Compound, Symmetry, System, Method, Remark, Result
BaSrPd2Pb6, Amm2, -, MACE-MPA-0 (machine-learned potential), -, heat of formation -0.4 eV per atom
Au2Zn3, P-3m1, -, DFT-r2SCAN, -, average DOS within approximately ±0.4 eV of the Fermi level 0.321 states/eV per atom
HfZrZn4, F-43m, "neutral Zn-on-Zr antisite, 24-atom cell", DFT-HSE06, -, average DOS within approximately ±0.4 eV of the Fermi level 0.584 states/eV per atom
Al4NP3, R3m, "Si incorporated on the P sublattice (site 3 of 3), site fraction 1/12", DFT-r2SCAN, "doubtful: the moment doesn't fit the electron count, so bands are partly filled on this k-mesh", total magnetic moment per cell 0.556 Bohr magnetons; highest spin moment of any atom 0.153 Bohr magnetons